LAK on r2SCAN geometries predicts that an O atom (neighbours Ga at 1.77 Å (which has 4 O), Zn at 1.94 Å (4 O), In at 2.15 Å (5 O); 1.8 Å from the defect) at an O vacancy (charge +2; the missing O was bonded to 1 In, 1 Ga and 1 Zn; nearest metals Ga at 2.2 Å, In at 2.3 Å, Zn at 2.3 Å, Zn at 2.7 Å and Zn at 3.2 Å) in a-InGaZnO4 model prepared by cooling at 3 K/ps (remark: such values missed their lab check; a learned potential made the glass) has an oxygen-17 quadrupolar coupling C_Q of 3.90 MHz and an asymmetry parameter η of the electric field gradient tensor of 0.70.